## a-InGaZnO₄ (low density, 5.24 g/cc), Zn atom (bonded to 4 O; 2.52 Å from the defect) at interstitial H (charge -1; as a hydroxyl; nearest metals Ga at 2.5 Å, Zn at 2.5 Å, In at 2.7 Å, Zn at 3.0 Å and In at 3.1 Å)
r²SCAN results
remark: such values missed their lab check; a learned potential made the glass; it may ionize in a larger cell; metals trap two of the electrons, and in HSE06 such forms are almost never as stable as charge +1; includes a lasting rearrangement of the glass
C_Q (e²qQ/h) of ⁶⁷Zn: 26.5 MHz
quadrupolar asymmetry: 0.74